TiIrP (space group P-62m)
functional: DFT-PBEsol
density ρ: 10.94 g/cm³
mean nearest-neighbour distance: 2.412 Å
a-axis lattice constant: 6.194 Å
lattice parameter c: 3.715 Å
⟨d_NN⟩ (Ti site, 15-fold coordination): 2.879 Å

HfAlSi (space group Fdd2)
functional: PET-OMAD-S (machine-learned potential)
remark: without LO-TO splitting
top zone-centre optical mode: 325 cm-1